Simulation summary

Calculations on an unsupported 1.23-nm-thick nanosheet with (111) faces, made of CoSi$_2$ (Fm-3m) (12 atomic planes, both surfaces ending in Si 0.77 Å above the adjacent Co plane as cut, ordered Cl overlayer adsorbed on the upper surface at a coverage of 8.2 atoms nm⁻²) with PBEsol on rescaled r²SCAN geometries (remark: this method missed its lab check on elements' work functions) yield a mean work function φ (upper and lower surfaces) of 5.39 eV. With rev-vdW-DF2//r²SCAN+rVV10, we obtain for the reaction [CH2O3S]H* + RuO4 → [CH2O3S]ORuO2(OH)* at a full inhibitor layer of methanesulfonic acid (bound by MeSO3H → CH3SO3* + ½ H2; 5.7 per nm²) on pristine Ru(0001) (1.57 nm² supercell) (remark: not checked against measurements) a transition-state energy referenced to the reactants at infinite separation of -0.06 eV and a reaction energy with the products still adsorbed, referenced to the separated reactants of -1.57 eV.